Calculated properties

Calculations on InGaPAs (R3m) ((0001)-plane biaxial strain: -4.5%) with LDA yield an energy difference ΔE with respect to the unstrained lattice of 48.21 meV atom⁻¹ and a ⟨σ<sub>∥</sub>⟩ (tension positive) of -7.763 GPa. With MACE-MPA-0 (machine-learned potential), we obtain for AgF<sub>2</sub>H (P6<sub>3</sub>/mmc) (strained +3% in shear between [1-100] and [0001]) an energy difference ΔE with respect to the unstrained lattice of -0.039 meV atom⁻¹ and a shear stress τ of -0.030 GPa. Calculations on CsNO<sub>3</sub> (Pmmn) ((100)-plane biaxial strain: -1%) with SOGGA yield an energy difference ΔE with respect to the unstrained lattice of 0.883 meV atom⁻¹ and a ⟨σ<sub>∥</sub>⟩ (tension positive) of -0.549 GPa. Calculations on Al (Fm-3m) (-3.6% uniaxial strain along [111]) with WC (remark: doubtful: the k-mesh, or the interpolation on it, may be too coarse) yield an energy difference ΔE with respect to the unstrained lattice of 10.73 meV atom⁻¹ and a stress along the uniaxial loading direction (positive for tension) of -6.027 GPa. Calculations on NaGeO<sub>6</sub>I (P312) ((0001)-plane biaxial strain: -1%) with r²SCAN yield an energy difference ΔE with respect to the unstrained lattice of 2.690 meV atom⁻¹ and a ⟨σ<sub>∥</sub>⟩ (tension positive) of -3.495 GPa. With LDA, we obtain for Tl2HgSiSe4 (I-42m) (+3.6% shear strain between [110] and [001]) an energy difference ΔE with respect to the unstrained lattice of 1.005 meV atom⁻¹ and a shear stress τ of 0.356 GPa. With GGA-PBEsol, we obtain for Cd<sub>2</sub>HfO<sub>4</sub> (C2/m) ((001)-plane biaxial strain: +1.5%) an energy difference ΔE with respect to the unstrained lattice of 2.428 meV atom⁻¹ and a ⟨σ<sub>∥</sub>⟩ (tension positive) of 1.860 GPa. With LDA, we obtain for Bi<sub>2</sub>STeCl<sub>2</sub> (P3m1) (uniaxially strained by -1% along [0001]) an energy difference ΔE with respect to the unstrained lattice of 0.233 meV atom⁻¹ and a stress along the uniaxial loading direction (positive for tension) of -0.204 GPa. Calculations on BaSiN2 (I-42d) (+1.6% biaxial strain in the (110) plane) with SCAN yield an energy difference ΔE with respect to the unstrained lattice of 3.330 meV atom⁻¹ and a ⟨σ<sub>∥</sub>⟩ (tension positive) of 2.436 GPa. With r²SCAN, we obtain for NaBO2 (Cmc21) (+3% uniaxial strain along [010], other dimensions held) an energy difference ΔE with respect to the unstrained lattice of 4.213 meV atom⁻¹ and a stress along the uniaxial loading direction (positive for tension) of 3.422 GPa. With WC, we obtain for B3 BeS ((111)-plane biaxial strain: -0.5%) an energy difference ΔE with respect to the unstrained lattice of 0.662 meV atom⁻¹ and a ⟨σ<sub>∥</sub>⟩ (tension positive) of -1.180 GPa. Calculations on β-cristobalite SiO<sub>2</sub> (I-42d) (strained +2.4% in shear between [110] and [001]) with non-SCC DFTB (tight binding) yield an energy difference ΔE with respect to the unstrained lattice of 0.643 meV atom⁻¹ and a shear stress τ of 0.618 GPa. With LDA, we obtain for CdI2-type NiO<sub>2</sub> (uniaxial ε_[1-100] = +1.6%, ε<sub>⊥</sub> = 0) (remark: doubtful: it relaxed to a cell whose proportions differ from the given one's by over 8%) an energy difference ΔE with respect to the unstrained lattice of 2.825 meV atom⁻¹ and a stress along the uniaxial loading direction (positive for tension) of 6.029 GPa. Calculations on Ba6NaCd2In3 (Immm) (-1% biaxial strain in the (010) plane) with PET-OMAD-S (machine-learned potential) yield an energy difference ΔE with respect to the unstrained lattice of 0.478 meV atom⁻¹ and a ⟨σ<sub>∥</sub>⟩ (tension positive) of -0.190 GPa. Calculations on BiSbSeTe2 (P2/m) (-0.75% uniaxial strain along [010]) with PET-OMAD-S+D3(BJ) (machine-learned potential) yield an energy difference ΔE with respect to the unstrained lattice of 0.210 meV atom⁻¹ and a stress along the uniaxial loading direction (positive for tension) of -0.317 GPa. With LDA, we obtain for ordered Ba<sub>0.25</sub>Ca<sub>0.75</sub>Ge<sub>2</sub> (R32) (uniaxially strained by -4.5% along [0001]) an energy difference ΔE with respect to the unstrained lattice of 13.68 meV atom⁻¹ and a stress along the uniaxial loading direction (positive for tension) of -4.164 GPa. With r²SCAN, we obtain for Ba<sub>2</sub>AlNbO<sub>6</sub> (Fm-3m) (uniaxially strained by +1% along [111]) an energy difference ΔE with respect to the unstrained lattice of 1.272 meV atom⁻¹ and a stress along the uniaxial loading direction (positive for tension) of 3.195 GPa. With rigid-ion Morse (force field), we obtain for LiNbO3-type ZnSnO3 (R3c) (+0.75% uniaxial strain along [0001]) an energy difference ΔE with respect to the unstrained lattice of 0.475 meV atom⁻¹ and a stress along the uniaxial loading direction (positive for tension) of 1.834 GPa. With GGA-PBEsol, we obtain for low-pressure Mg<sub>3</sub>BN<sub>3</sub> (uniaxially strained by -1.5% along [1-100]) an energy difference ΔE with respect to the unstrained lattice of 0.884 meV atom⁻¹ and a stress along the uniaxial loading direction (positive for tension) of -1.477 GPa. With PET-OMat-S (machine-learned potential), we obtain for HfIr<sub>2</sub>Ga (I4/mmm) (-2.4% equibiaxial strain in (001), other strain components zero) an energy difference ΔE with respect to the unstrained lattice of 28.40 meV atom⁻¹ and a ⟨σ<sub>∥</sub>⟩ (tension positive) of -12.66 GPa. With r²SCAN, we obtain for ZnS (R3m) (+4.5% equibiaxial strain in (0001), other strain components zero) an energy difference ΔE with respect to the unstrained lattice of 42.07 meV atom⁻¹ and a ⟨σ<sub>∥</sub>⟩ (tension positive) of 6.917 GPa. With r²SCAN, we obtain for Ag2ZnSnS4 (Pc) (-0.75% biaxial strain in the (001) plane) an energy difference ΔE with respect to the unstrained lattice of 0.647 meV atom⁻¹ and a ⟨σ<sub>∥</sub>⟩ (tension positive) of -0.598 GPa. With r²SCAN, we obtain for magnesite (MgCO<sub>3</sub>) (uniaxially strained by -1.5% along [1-100]) an energy difference ΔE with respect to the unstrained lattice of 1.647 meV atom⁻¹ and a stress along the uniaxial loading direction (positive for tension) of -3.512 GPa. With GGA-PBEsol, we obtain for CaGe<sub>2</sub>O<sub>5</sub> (P-1) ((100)-plane biaxial strain: +2%) (remark: doubtful: two programs disagree under PBEsol) an energy difference ΔE with respect to the unstrained lattice of 7.820 meV atom⁻¹. With GGA-PBEsol, we obtain for Bi4O7 (P-1) (+2% biaxial strain in the (001) plane, other dimensions held) an energy difference ΔE with respect to the unstrained lattice of 6.795 meV atom⁻¹ and a ⟨σ<sub>∥</sub>⟩ (tension positive) of 3.207 GPa. With MACE-MPA-0 (machine-learned potential), we obtain for WH (P6<sub>3</sub>/mmc) ((0001)-plane biaxial strain: -3%) an energy difference ΔE with respect to the unstrained lattice of 18.41 meV atom⁻¹ and a ⟨σ<sub>∥</sub>⟩ (tension positive) of -10.52 GPa. With Stillinger-Weber (force field), we obtain for Cd2Hg3STe4 (Cm) (-2.4% uniaxial strain along [010]) an energy difference ΔE with respect to the unstrained lattice of 2.898 meV atom⁻¹ and a stress along the uniaxial loading direction (positive for tension) of -1.172 GPa. Calculations on ordered KSe<sub>0.5</sub>S<sub>0.5</sub> (P6<sub>3</sub>mc) ((0001)-plane biaxial strain: +4.5%) with MACE-MPA-0 (machine-learned potential) yield an energy difference ΔE with respect to the unstrained lattice of 16.07 meV atom⁻¹ and a ⟨σ<sub>∥</sub>⟩ (tension positive) of 1.626 GPa. With GGA-PBEsol, we obtain for ordered In<sub>0.5</sub>Al<sub>0.5</sub>N (P3m1) ((11-20)-plane biaxial strain: -1%) an energy difference ΔE with respect to the unstrained lattice of 2.564 meV atom⁻¹ and a ⟨σ<sub>∥</sub>⟩ (tension positive) of -3.123 GPa. With GGA-PBEsol, we obtain for CaAl<sub>2</sub>Te<sub>4</sub> (P4/nbm) ((001)-plane biaxial strain: +0.5%) an energy difference ΔE with respect to the unstrained lattice of 0.280 meV atom⁻¹ and a ⟨σ<sub>∥</sub>⟩ (tension positive) of 0.294 GPa. With PBEsol+D3(BJ), we obtain for BeZn<sub>3</sub>Te<sub>4</sub> (P-43m) ((111)-plane biaxial strain: -0.75%) an energy difference ΔE with respect to the unstrained lattice of 1.050 meV atom⁻¹ and a ⟨σ<sub>∥</sub>⟩ (tension positive) of -0.903 GPa. With r²SCAN, we obtain for GaInAsSb (P3m1) (+1.5% equibiaxial strain in (11-20), other strain components zero) an energy difference ΔE with respect to the unstrained lattice of 5.002 meV atom⁻¹ and a ⟨σ<sub>∥</sub>⟩ (tension positive) of 1.825 GPa.